First-principles data

compound  symmetry  system  theory  remark  result  experiment
Al4In3As4Sb3  Cm  -  DFT-HSE06  -  calculated largest eigenvalue gap in the neighborhood of the Fermi level 0.328 eV; calculated gap between the highest occupied and lowest unoccupied levels 0.328 eV  -
In3Au13  P-6m2  -  MS-PBEl  doubtful  DOS near E_F (about ±0.4 eV) 0.292 states/eV per atom  -
γ-MoC  P-6m2  Au substituting for Mo, 1 in 18  DFT-HSE06  -  DOS near E_F (about ±0.4 eV) 0.200 states/eV per atom  -
CoNi  P-6m2  -  DFT-PBEsol  doubtful  magnetocrystalline anisotropy energy (positive for an easy axis) 0.077 meV per atom; magneto-crystalline anisotropy energy (MAE) per volume (positive values favour an easy axis) 1.194 MJ/m³  Co0.5Ni0.5 (alloy, Fm-3m): magnetic anisotropy constant -0.0108 MJ/m³ (293 K, K1; composition in %)
Ir7In  Fm-3m  neutral Ir vacancy (next to 2 In and 10 Ir), 32-atom cell, Ir-rich  optB88-vdW  doubtful: it includes the strain energy of another functional's geometry  E_f 1.08 eV  -
(11-20) InZnMoF6 surface  P312  11.0 Å film  r2SCAN+rVV10  -  magnetization M 0.33 μ_B/atom  -
Pd2BaS4  P21/m  Te substituting for S (next to 1 S), 1 in 32  DFT-HSE06  -  cell length a 6.748 angstrom; b-axis lattice constant 6.850 angstrom; lattice parameter c 7.260 angstrom; average distance from the dopant site to its nearest neighbor 2.453 angstrom; relative change in volume per atom 0.880 %  -
(0 1 0) CoRu5Nb4 surface  C2/m  8.4 Å film  DFT-r2SCAN  -  E_surf 2.64 J/m²  -
Ge4S6SeTe  R3m  -  DFT-r2SCAN  -  formation enthalpy -0.16 eV per atom  -
SnCu3  P63/mmc  Co substituting for Sn, 1 in 6  DFT-r2SCAN  -  cell length a 5.413 angstrom; lattice parameter c 4.298 angstrom; average distance from the impurity site to the 12 nearest atoms 2.619 angstrom; relative change in volume per atom -2.886 %  -
OsCs3O4  I4/mmm  neutral O vacancy, 32-atom cell  DFT-PBEsol  -  DOS near E_F (about ±0.4 eV) 0.374 states/eV per atom; electron spin polarization in an energy window around E_F 52.14 %; total spin moment m_s of the cell 5.968 μ_B; maximum site-projected spin moment 0.783 μ_B  -
ZrNbTa2SiGe  Imm2  -  GAM  -  V/N 17.3 Å³ per atom  -
InCaB2O6  R-3  Si substituting for B, 1 in 8  DFT-r2SCAN  -  cell length a 4.900 angstrom; lattice parameter c 16.49 angstrom; average distance from the impurity site to the 3 nearest atoms 1.675 angstrom; relative change in volume per atom -0.964 %  -
Al3RuTa2  P63/mmc  -  MS1  -  DOS near E_F (about ±0.4 eV) 0.630 states/eV per atom  -
Al2BiTiO6  R3  -  DFT (LDA)  -  DOS near E_F (about ±0.4 eV) 0.384 states/eV per atom; electron spin polarization in an energy window around E_F 91.09 %; maximum site-projected spin moment 0.843 μ_B  -
(1 0 0) GaCsP surface  Immm  5.8 Å film  r2SCAN+D3(BJ)-ATM+SOC  doubtful: it includes the strain energy of another functional's geometry  E_surf 0.77 J/m²  -
Zr2Hf3CN4  I4/mmm  -  PET-OMAD-S (machine-learned potential)  without LO-TO splitting  highest optical phonon frequency at Γ 589 1/cm  -
(1 0 1) Co2CaSb2 surface  I4/mmm  11.8 Å film  MACE-MPA-0 (machine-learned potential)  -  E_surf 0.81 J/m²  -
KICl2  R-3m  neutral antisite I on the Cl sublattice, 28-atom cell  DFT-HSE06  -  calculated largest eigenvalue gap in the neighborhood of the Fermi level 3.140 eV; calculated gap between the highest occupied and lowest unoccupied levels 3.140 eV  -
6R-TaSe2  R3m  Sr substituting for Ta (site 1 of 2), 1 in 8  rVV10  -  DOS near E_F (about ±0.4 eV) 0.514 states/eV per atom  -
(1 1 0) Zn2AgLa surface  Fm-3m  12.1 Å film  r2SCAN+SOC  -  DOS near E_F (about ±0.2 eV) 0.537 states/eV per atom  -
Pb3CoZr5  P63/mcm  -  DFT-PBEsol  -  cell length a 8.702 angstrom; lattice parameter c 5.801 angstrom  -
SrSeO3  Pnma  Sb substituting for Se, 25% Sb  DFT-HSE06  -  calculated gap between the highest occupied and lowest unoccupied levels 0.000 eV  -
chalcopyrite InAgS2  -  Se substituting for In, 1 in 8  DFT-PBEsol  doubtful  total spin moment m_s of the cell 0.333 μ_B; maximum site-projected spin moment 0.067 μ_B  -
ferroelectric NbLiO3  R3c  H substituting for Li, 1 in 14  sX-LDA  -  calculated largest eigenvalue gap in the neighborhood of the Fermi level 4.750 eV; calculated gap between the highest occupied and lowest unoccupied levels 4.750 eV  undoped NbLiO3 (R3c): optical gap 3.85 eV (single crystal, congruent composition, absorption edge at 322 nm)
Pt4Zr3Sb4  I-42m  neutral antisite Sb on the Zr sublattice (site 1 of 2), 33-atom cell  rev-vdW-DF2  -  calculated largest eigenvalue gap in the neighborhood of the Fermi level 0.429 eV; calculated gap between the highest occupied and lowest unoccupied levels 0.000 eV  -
(1 1 0) Cu3Au5 surface  P4/mmm  8.0 Å film  DFT-PBEsol  -  E_surf 1.39 J/m²  -
HgCr2O4  Fd-3m  In substituting for Hg, 1 in 4  vdW-DF-cx  doubtful: it includes the strain energy of another functional's geometry  energy of substitution -0.78 eV  -
Y4SnPTe2  P2/m  neutral P vacancy, 32-atom cell, from the pure elements  PET-OMat-S (machine-learned potential)  -  E_f 4.02 eV  -
AlIn4CuSe8  P-42m  -  GW (G₀W₀@r2SCAN)  -  calculated largest eigenvalue gap in the neighborhood of the Fermi level 0.840 eV; calculated gap between the highest occupied and lowest unoccupied levels 0.840 eV  -
kyanite (Al2SiO5)  P-1  W substituting for Al (site 1 of 4), 1 in 8  DFT-HSE06  -  cell length a 5.677 angstrom; b-axis lattice constant 7.212 angstrom; lattice parameter c 7.902 angstrom; average distance from the impurity site to the 6 nearest atoms 2.077 angstrom; relative change in volume per atom 3.954 %  -
(0 1 0) KGeF3 surface  P21/m  11.2 Å film  r2SCAN+SOC  -  calculated band gap 4.88 eV  -